{"compound": "HfIr2Si2", "space_group": "I4/mmm", "method": "GGA-PBEsol", "remark": "without LO-TO splitting", "maximum zone-center phonon frequency (no LO-TO splitting) [cm⁻¹]": 593}
{"compound": "TiTaNbRu3", "space_group": "P3m1", "method": "optB86b-vdW", "formation energy [eV per atom]": -0.41}
{"compound": "ZrTaSi", "space_group": "Fmmm", "method": "GGA-PBEsol", "remark": "without LO-TO splitting", "maximum zone-center phonon frequency (no LO-TO splitting) [cm⁻¹]": 396}
{"compound": "HfSe2Br2", "space_group": "P-1", "method": "HSE06+D3(BJ)", "formation energy [eV per atom]": -1.34}
{"compound": "half-Heusler ZrNiGe", "space_group": "F-43m", "system": "+1.5% equibiaxial strain in (001)", "method": "LDA", "average volume per atom [Å3/atom]": 16.3}
{"compound": "InAl4N5", "space_group": "R3m", "method": "MS0", "average volume per atom [Å3/atom]": 11.4}
{"compound": "Ga2AlAsSb2", "space_group": "Imm2", "method": "PET-OMAD-S (machine-learned potential)", "average volume per atom [Å3/atom]": 26.6}
{"compound": "Mg3ZnSi2O8", "space_group": "R-3m", "method": "GGA-PBEsol", "average volume per atom [Å3/atom]": 9.5}
{"compound": "RhP", "space_group": "P6_3/mmc", "method": "HISS", "lowest Γ-point phonon frequency excluding acoustic modes (imaginary reported as negative) [cm⁻¹]": 52.96}
{"compound": "MgHfZnGa", "space_group": "Pmmm", "system": "+2.25% biaxial strain parallel to (010), zero out-of-plane strain", "method": "r²SCAN", "remark": "without LO-TO splitting", "maximum zone-center phonon frequency (no LO-TO splitting) [cm⁻¹]": 280}
{"compound": "Y2ZnAl", "space_group": "P4/mmm", "method": "r²SCAN", "basal-plane ρλ [10⁻¹⁶ Ω m²]": 18.09, "bulk resistivity × MFP, c direction [10⁻¹⁶ Ω m²]": 23.65}
{"compound": "RuAgBi2O6", "space_group": "R3", "method": "HSEsol", "maximum atom-resolved spin moment [μ_B]": 1.680}
{"compound": "Ge2Se3", "space_group": "R-3", "method": "r2SCAN+rVV10", "average volume per atom [Å3/atom]": 23.1}
{"compound": "Cs2PbCl4Br2", "space_group": "I4/mmm", "system": "on the lattice of Cs2GeCl4Br2", "method": "HSE", "mean nearest-neighbour (NN) spacing [Å]": 2.841, "⟨dNN⟩ (Pb site, 6-fold coordination) [Å]": 2.583}
{"compound": "Ba2Zn2Al", "space_group": "Immm", "system": "using the Sr2Zn2Al cell parameters", "method": "GGA-PBEsol", "remark": "without LO-TO splitting", "maximum zone-center phonon frequency (no LO-TO splitting) [cm⁻¹]": 275}
{"compound": "Ga4N3As", "space_group": "P3m1", "system": "+1.5% [1-100] uniaxial strain", "method": "PET-MAD-S 1.6 (machine-learned potential)", "E_strain [meV atom⁻¹]": 1.441, "uniaxial stress (tension positive) [GPa]": 2.251}
{"compound": "L21 ScCu2Ga", "method": "HSE", "calculated E_gap [eV]": 0.00}
{"compound": "Ba2LuPO6", "space_group": "Fm-3m", "system": "+0.8% equibiaxial strain in (001)", "method": "r²SCAN", "average volume per atom [Å3/atom]": 12.7}
{"compound": "GaAl4N5", "space_group": "I4/m", "method": "PET-OMAD-S (machine-learned potential)", "average volume per atom [Å3/atom]": 8.5}
{"compound": "Ag2AsPN4", "space_group": "I-4", "method": "optB88-vdW", "average volume per atom [Å3/atom]": 12.3}
{"compound": "Al4AsSe3", "space_group": "I4/mmm", "method": "HSE", "DOS within ~0.2 eV of EF [states/eV per atom]": 0.289}
{"compound": "BeCdGeSO3", "space_group": "P1", "method": "SCAN0", "calculated E_gap [eV]": 4.41}
{"compound": "Au6Sn2Bi3Sb", "space_group": "Amm2", "method": "MACE-MPA-0 (machine-learned potential)", "vt (polycrystal) [km/s]": 0.957, "elastic-constant Debye temperature TD [K]": 110.1}
{"compound": "Sc3Cu2Al", "space_group": "P4/mmm", "method": "PET-OMat-S (machine-learned potential)", "formation energy [eV per atom]": -0.34}